KNaThF6 (space group P-3), (10-10) surface, ending in F over half a plane of Na and F, from the bulk band edges
functional: HSE06 hybrid DFT
ionisation energy: 9.3 eV